- pristine ruthenium (0001) substrate, intact adsorbed NbCl5, 0.99 nm⁻² coverage: r2SCAN on r2SCAN+rVV10 geometries adsorbate-modified work function 5.55 eV